Ge3Si7 (R3m) by DFT-PBE -> E_form 0.02 eV atom⁻¹
Ta3Ru2 (P4/mmm), biaxially strained by -0.5% in the (100) plane by DFT-PBEsol -> calculated band gap 0.00 eV
FeCo3 (Cmmm), biaxially strained by +1.2% in the (001) plane by revTPSS -> density of states within about 0.2 eV of the Fermi energy 0.882 states/eV per atom, avg. Fermi velocity v_F 3.325 10⁵ m/s, spin polarization near the Fermi level -65.94 %, largest single-site spin moment (m_max) 2.528 μ_B
GeNiSi (F-43m), +2% biaxial (001) strain at constant perpendicular cell length by DFT-PBE -> density of states within about 0.2 eV of the Fermi energy 0.365 states/eV per atom, avg. Fermi velocity v_F 7.487 10⁵ m/s, strain-induced change in total energy 9.447 meV per atom, average in-plane stress (σ_xx + σ_yy)/2 (tensile > 0) 4.866 GPa
As2AlNP2 (P3m1) by DFT-PBEsol -> softest optical mode frequency at q = 0 (negative if unstable) 31.26 1/cm
zinc germanium nitride (P-6m2) by vdW-DF-cx -> E_form 0.51 eV atom⁻¹
CoNiSi4 (P4/mmm), biaxially strained by +1% in the (001) plane by DFT-PBEsol -> density of states within about 0.2 eV of the Fermi energy 0.182 states/eV per atom, strain-induced change in total energy 1.975 meV per atom, average in-plane stress (σ_xx + σ_yy)/2 (tensile > 0) 2.353 GPa
HfSnGe2O8 (I-4m2) by MACE-MPA-0 (machine-learned potential) -> Hill shear modulus 74.62 GPa, Young's modulus E in the Hill approximation 198.1 GPa, elastic stiffness c11 325.5 GPa, elastic stiffness c12 77.81 GPa, elastic stiffness c13 133.8 GPa, elastic stiffness c33 405.0 GPa